DFT (r2SCAN) predicts that a neutral Mg-on-Rh antisite in MgRhIn2 (Cmcm) (24-atom cell, from the pure elements) has a formation energy E_f of 1.81 eV.
PET-OMat-S (machine-learned potential) predicts that a neutral Al-on-Ga antisite in GaAlN2 (P4/nmm) (32-atom cell, from the pure elements) has a formation energy E_f of -2.47 eV.
vdW-DF2 gives a neutral N-site vacancy in ScNiNO (Pmmm) (32-atom cell, from the pure elements) (remark: doubtful: it includes the strain energy of another functional's geometry) a formation energy E_f of 1.49 eV.
optB88-vdW predicts that neutral antisite Ni on the Ge sublattice (9-fold site) in Hf₂TiNi₄Ge₄ (Immm) (33-atom cell, from the pure elements) (remark: doubtful: it includes the strain energy of another functional's geometry) has a formation energy E_f of 1.37 eV.
hybrid DFT (HSE06) predicts that a neutral Ba-site vacancy (8-fold site) in Ba₃GaO₅ (I4/mcm) (36-atom cell, from the pure elements) (remark: doubtful: it includes the strain energy of another functional's geometry) has a formation energy E_f of 9.74 eV.
WC gives a neutral S-site vacancy (site 5 of 6) in ordered Hg₀.₅Zn₀.₅S (Pm) (24-atom cell, from the pure elements) a formation energy E_f of 2.01 eV.
DFT (r2SCAN) predicts that a neutral La-site vacancy (site 3 of 3) in La₅Y₃Sb₈ (R3̄m) (32-atom cell, from the pure elements) has a formation energy E_f of 6.09 eV.
PET-OMat-S (machine-learned potential) gives a neutral Cr-site vacancy in Ta₄WCr (P4/mmm) (24-atom cell, from the pure elements) a formation energy E_f of 2.19 eV.
hybrid DFT (HSE06) gives neutral interstitial Ge in Sr₂Rh₃PdGe₄ (P4̄m2) (30-atom cell, from the pure elements) (remark: doubtful: it includes the strain energy of another functional's geometry) a formation energy E_f of 1.44 eV.
DFT (PBEsol) predicts that a neutral C-site vacancy (site 3 of 3) in Ti₆C₅O (C2/m) (36-atom cell, from the pure elements) has a formation energy E_f of 0.91 eV.
BEEF-vdW gives a neutral interstitial He atom in Ti₅TaN₆ (C2/m) (36-atom cell, from the pure elements) (remark: doubtful: it includes the strain energy of another functional's geometry) a formation energy E_f of 5.25 eV.
SG4 predicts that a neutral Sb-on-Te antisite (site 2 of 3) in La2SbTe3 (P4/nmm) (24-atom cell, from the pure elements) (remark: doubtful) has a formation energy E_f of 1.51 eV.